| formula | space group | system | theory | remark | total magnetic moment per atom [μB per atom] |
|---|---|---|---|---|---|
| Co3Mn (110) surface | Pmmm | 4.0 Å thick | DFT (r2SCAN) | doubtful: the cells may differ in a second way, such as a distortion that only some of them made, so their differences needn't come from the stated change | 2.43 |